First-principles data

compound  symmetry  case  theory  calculated minimum direct energy gap [eV]
InScY$_2$N$_4$  No. 12  uniaxial [001] strain of +2.4%, laterally clamped  r2SCAN0  3.491